Calculated properties

collision-limit rate theory on PW6B95-D3(BJ)//ωB97X-D3(BJ) predicts that CuI + Al(C2H5)3 → Cu(C2H5) + Al(C2H5)2I (gas-phase ligand exchange) (remark: not checked against measurements; no saddle was found, and the real rate may be far lower; the pair may be trapped as a complex) has an upper bound on log10(k∞/cm³ molecule⁻¹ s⁻¹) at 100 °C of -11.4, an upper bound on log10(k∞/cm³ molecule⁻¹ s⁻¹) at 200 °C of -10.8, an upper bound on log10(k∞/cm³ molecule⁻¹ s⁻¹) at 300 °C of -10.4 and an upper bound on log10(k∞/cm³ molecule⁻¹ s⁻¹) at 400 °C of -10.1.
collision-limit rate theory on PBE0-D3(BJ)//ωB97X-D3(BJ) predicts that the gas-phase protonolysis Ir(hfac)(CO)2 + CH3OH → Ir(CH3O)(CO)2 + Hhfac (Hhfac: hexafluoroacetylacetone (enol), hfac: hexafluoroacetylacetonate) (remark: the same calculation in ωB97M-V missed its lab check on rates; no saddle was found, and the real rate may be far lower) has an upper bound on log10(k∞/cm³ molecule⁻¹ s⁻¹) at 100 °C of -27.2, an upper bound on log10(k∞/cm³ molecule⁻¹ s⁻¹) at 200 °C of -23.0, an upper bound on log10(k∞/cm³ molecule⁻¹ s⁻¹) at 300 °C of -20.2 and an upper bound on log10(k∞/cm³ molecule⁻¹ s⁻¹) at 400 °C of -18.3.
collision theory for hard spheres 5 Å across gives the oxidative addition of Si2H6 to Ru(cod)(CO)2 in the gas phase, giving Ru(SiH3)2(cod)(CO)2 (cod: 1,5-cyclooctadiene) (remark: not checked against measurements; no saddle was found, and the real rate may be far lower; may be far slower at low pressure) an upper bound on log10(k∞/cm³ molecule⁻¹ s⁻¹) at 100 °C of -9.5, an upper bound on log10(k∞/cm³ molecule⁻¹ s⁻¹) at 200 °C of -9.5, an upper bound on log10(k∞/cm³ molecule⁻¹ s⁻¹) at 300 °C of -9.4 and an upper bound on log10(k∞/cm³ molecule⁻¹ s⁻¹) at 400 °C of -9.4.
collision-limit rate theory on r²SCAN-D4//ωB97X-D3(BJ) gives the gas-phase proton-transfer reaction Sn(CH3O)Cl + CH3OH → Sn(CH3O)2 + HCl (remark: the same calculation in ωB97M-V missed its lab check on rates; no saddle was found, and the real rate may be far lower) an upper bound on log10(k∞/cm³ molecule⁻¹ s⁻¹) at 100 °C of -19.5, an upper bound on log10(k∞/cm³ molecule⁻¹ s⁻¹) at 200 °C of -17.5, an upper bound on log10(k∞/cm³ molecule⁻¹ s⁻¹) at 300 °C of -16.2 and an upper bound on log10(k∞/cm³ molecule⁻¹ s⁻¹) at 400 °C of -15.3.
collision-limit rate theory on PBE0-D3(BJ)//ωB97X-D3(BJ) predicts that the gas-phase protolysis Sn(OH)Cl + H2O → Sn(OH)2 + HCl (remark: the same calculation in ωB97M-V missed its lab check on rates; no saddle was found, and the real rate may be far lower) has an upper bound on log10(k∞/cm³ molecule⁻¹ s⁻¹) at 100 °C of -19.6, an upper bound on log10(k∞/cm³ molecule⁻¹ s⁻¹) at 200 °C of -17.5, an upper bound on log10(k∞/cm³ molecule⁻¹ s⁻¹) at 300 °C of -16.1 and an upper bound on log10(k∞/cm³ molecule⁻¹ s⁻¹) at 400 °C of -15.1.
collision-limit rate theory on r²SCAN-D4//ωB97X-D3(BJ) gives the gas-phase proton-transfer reaction Hf(NH2)2Cl2 + NH3 → Hf(NH2)3Cl + HCl (remark: the same calculation in ωB97M-V missed its lab check on rates; no saddle was found, and the real rate may be far lower) an upper bound on log10(k∞/cm³ molecule⁻¹ s⁻¹) at 100 °C of -23.2, an upper bound on log10(k∞/cm³ molecule⁻¹ s⁻¹) at 200 °C of -20.2, an upper bound on log10(k∞/cm³ molecule⁻¹ s⁻¹) at 300 °C of -18.3 and an upper bound on log10(k∞/cm³ molecule⁻¹ s⁻¹) at 400 °C of -16.9.
collision theory for hard spheres 5 Å across gives RhCl(CO)2 + In(CH3)3 → Rh(CH3)(CO)2 + In(CH3)2Cl (gas-phase ligand exchange) (remark: not checked against measurements; no saddle was found, and the real rate may be far lower; one step's saddle wasn't found in DFT; the pair may be trapped as a complex) an upper bound on log10(k∞/cm³ molecule⁻¹ s⁻¹) at 100 °C of -9.6, an upper bound on log10(k∞/cm³ molecule⁻¹ s⁻¹) at 200 °C of -9.6, an upper bound on log10(k∞/cm³ molecule⁻¹ s⁻¹) at 300 °C of -9.5 and an upper bound on log10(k∞/cm³ molecule⁻¹ s⁻¹) at 400 °C of -9.5.